Calculated properties

Within r2SCAN, rutile niobium(IV) oxide is found to have a lightness in the CIE L*a*b* color space of 65, an a* coordinate in CIELAB color space of 0.00, a CIE 1976 b* coordinate of 4 and a chroma C* of 4. VMoRh (space group P4/nmm) was studied in r2SCAN, where its lightness in the CIE L*a*b* color space equals 84, its a* coordinate in CIELAB color space equals -1, its CIE 1976 b* coordinate equals 0.00 and its chroma C* equals 1. ordered W0.25Mo0.75TeS (space group P-6m2) was studied in r²SCAN+rVV10, where its lightness in the CIE L*a*b* color space equals 71, its a* coordinate in CIELAB color space equals 2, its CIE 1976 b* coordinate equals 0.00 and its chroma C* equals 2. HfZrIn2 (space group Cmmm) was studied in r2SCAN, where its lightness in the CIE L*a*b* color space equals 74, its a* coordinate in CIELAB color space equals 1, its CIE 1976 b* coordinate equals 2 and its chroma C* equals 2.